Computed values

BaK2O7Ta2 in I4/mmm, no. 139 by r2SCAN meta-GGA => formation energy per atom -2.99 eV per atom
HfZr5N4 in C2/m by the RPA on the bulk modulus (on r2SCAN's orbitals) => bulk modulus K calculated within the RPA 200 GPa
Fe8Al in I4/mmm by r2SCAN meta-GGA => magnetization M 2.29 Bohr magnetons per atom
ZnMnO3 in R-3 by HSE06 hybrid DFT => formation energy per atom -1.62 eV per atom
Ga6Mn in P2_1/m, no. 11, (001) face by r2SCAN meta-GGA => surface energy γ 0.70 J m⁻²
CPbY3 in Pm-3m, no. 221, (100) face by r2SCAN meta-GGA => surface energy γ 1.00 J m⁻²
AsPSnZn in I2_12_12_1, no. 24 by r2SCAN+rVV10 => calculated E_g 0.79 eV
Co3GaNb2 in P6_3/mmc, no. 194, (11-22) face by r2SCAN meta-GGA => WF 4.31 eV
TbNiGe in Pnma by r2SCAN meta-GGA => mass density 9.09 g/cm³, density of states at the Fermi level 0.586 per eV per atom
Al2GeMgN4 in Pmn2_1, no. 31 by r2SCAN meta-GGA => ε_elec from r2SCAN 4.41
Co2La3Sn7 in Cmmm, no. 65 by r2SCAN meta-GGA => incompressibility 71 GPa
Al3Cr3Li4O16Sb2 in Cm, no. 8 by r2SCAN+U => formation energy per atom -2.52 eV per atom
CuScSeS in P3m1 by r2SCAN meta-GGA => mass density 4.62 g/cm³, energy relative to the most stable decomposition products 15 meV per atom, cohesive energy E_c 4.73 eV per atom
senarmontite (antimony trioxide) by HSE06 hybrid DFT => calculated minimum vertical gap between the valence and conduction bands 4.52 eV [experiment: Sb2O3 (orthorhombic, Pccn): optical gap = 3.3 eV]
CTi3Zn3 in Fd-3m, no. 227, (311) face by r2SCAN meta-GGA => surface energy γ 2.20 J m⁻²
LaO6RuSrZn in Pc, no. 7 by r2SCAN meta-GGA => volume 12.4 Å³/atom